Computed values

Compound	Space group	Case	Theory	Remark	Result
tetragonal intermetallic NbMo5Pt2	P-4m2, tetragonal	Zn at the Pt position (Zn(Pt)), 1 out of 8	rev-vdW-DF2	doubtful: it includes the strain energy of another functional's geometry	substitutional energy 0.68 eV
orthorhombic CdMg2Se2Te	Cmc21, orthorhombic	(100) surface plane, 19.6 Å thick	HSEsol	-	calculated energy gap 2.88 eV
hexagonal Hf4C3Sb	P63/mmc, hexagonal	neutral interstitial H (H(i)), 48 atoms per supercell, pure elements as reference	PET-OMAD-S (machine-learned potential)	-	ΔEf 0.56 eV
Ga3Al2B3P8	P222	neutral B vacancy (site 3 of 3), 32-atom cell	r²SCAN	-	average outward breathing displacement of the defect's nearest neighbours -0.019 Å; max. displacement of host atoms 0.070 Å
hexagonal tantalum iron germanide (TaFeGe)	P63mc, hexagonal	-	GGA-PBEsol	-	net spin moment 0.29 Bohr magnetons per atom
tetragonal intermetallic Co2AgCu	I4/mmm, tetragonal	(100) surface plane, 5.3 Å thick	r²SCAN	-	WF 4.35 eV
cubic titanium gallium oxide (Ti6Ga2O)	Fm-3m, cubic	(111) surface plane, 9.3 Å thick	GGA-PBEsol	-	WF 4.39 eV
RhCoNiAl3	P3m1	In substituting for Al (next to 6 Al, 3 Co, 2 Ni and 3 Rh), 16.7% In	GGA-PBEsol	doubtful	total magnetic moment per cell 1.182 Bohr magnetons